Q: What does r2SCAN+D3(BJ) give for NbPtS2Te2 (space group No. 1)?
A: The density is 7.385 g/cm3, the mean nearest-neighbour (NN) spacing is 2.489 Å and the Te–neighbour distance averaged over the 3 closest atoms is 2.789 Å.